formula	space group	case	method	remark	total magnetic moment per cell [Bohr magnetons]	largest on-site spin moment [Bohr magnetons]
tetragonal LaBiO₂Te	I4mm, no. 107	germanium at the bismuth position (GeBi), site fraction 1/5	DFT-PBEsol	doubtful	0.184	0.033
trigonal HgB₂C₈N₈	P3̄m1, no. 164	neutral vacancy on the boron sublattice (VB), 38-atom simulation cell	MS0	-	1.003	0.688
Cs2Li2ThSe4	C2/m	neutral Li-on-Se antisite (3-fold site), 27-atom cell	DFT (LDA)	-	0.959	0.189
CsK2ScP2O8	P-3m1	neutral H interstitial, 28-atom cell	B3PW91	doubtful	0.500	0.414